Simulation summary

Si0.5Ge0.5(100)-(2×1):Cl (1 Cl per dimer atom), reaction Cl* + B2H6 → H* + B2H5Cl, 1.22 nm² of surface per supercell by HSE06-D3(BJ)//r2SCAN+rVV10 (remark: not checked against measurements; one random arrangement of the alloy) → ΔEr for forming the adsorbed products from the non-interacting reactants 0.18 eV, ΔEr for non-interacting reactants going to non-interacting products 0.30 eV, energy required to desorb the gaseous product 0.13 eV
aqueous [Sr(C2H6O7P2)(H2O)5], square antiprismatic, singlet, ligand bound by 1 alcohol OH and 2 phosphoryl O, protonated at coordinated alcohol O and phosphoryl O ×2; ligand, in any protonation state: 1-hydroxyethane-1,1-diphosphonate by B3LYP-D4/C-PCM with no outer waters → highest vibrational wavenumber in the harmonic approximation 3850 cm^-1
gaseous GaO(OH), name: hydroxooxogallium by B2GP-PLYP-D3(BJ)//ωB97X-D3(BJ) (remark: not checked against measurements) → ionization energy without geometry relaxation 10.29 eV, adiabatic ionization energy 10.06 eV, vertical EA 0.57 eV, adiabatic electron affinity 1.17 eV
Co at the (11-23)[1-100] symmetric tilt boundary in hexagonal close-packed Ru, solute coverage 1.21 atoms/nm² by r2SCAN (remark: this method missed its lab check) → segregation energy at the most stable site, relative to the most stable site in bulk Ru (negative = bound) -0.38 eV